Simulation summary

Within r2SCAN, ordered Cs1.5Rb0.5PbSi (space group No. 120) is found to have a volume of 42.7 Å³ per atom.
Within perturbation theory (r2SCAN), Tl2InGaTe4 (space group P4/nbm) is found to have an electronic permittivity, as AMSET was given it of 11.5.